DFT results

non-crystalline WO3 bearing 4.1 surface OH per nm² to mimic the native oxide of W metal in comparison with non-crystalline SiO2 bearing 4.1 surface OH per nm², initial uptake of tricarbonyl(trimethylenemethane)ruthenium after the inhibitor (dimethylamino)trimethylsilane (100 Pa; a full layer wherever it stays), under 10 Pa of precursor by transition-state theory on r²SCAN+rVV10 (no better than guessing on published processes) (remark: this method missed its lab check on sticking probabilities; first steps on ideal surfaces, not a film's selectivity; one patch of a glass that a learned potential made; the limits are for a further step that takes 1 s or no time; the reference surface relaxed to a lower form; the slab has a lower form; this approach missed its lab check on selectivity; uptake on SiO2 is rough; uptake on oxidised W is rough) → lower bound on log10 of the oxidized W:SiO2 uptake-rate ratio at 150 °C -11.2, lower bound on log10 of the oxidized W:SiO2 uptake-rate ratio at 250 °C -11.4, upper end of the estimated range of log10 of the oxidized W to SiO2 uptake rate ratio at 150 °C 4.1, upper end of the estimated range of log10 of the oxidized W to SiO2 uptake rate ratio at 250 °C 5.5